Q: What does r2SCAN on HSE06 geometries give for Al-site Ge complexed with Al-site Hf (GeAl–HfAl) in wurtzite AlN (charge +1, spin 1/2, about C1 symmetry, nucleus: N with 2 Al at 1.87 to 1.88 Å, 1 Ge at 1.94 Å and 1 Hf at 2.05 Å, 1.94 Å from the atom with the most spin) (remark: this charge is never the stable one; the sign means little, as η is near 1)?
A: The ¹⁴N nuclear quadrupole coupling constant is 1.71 MHz.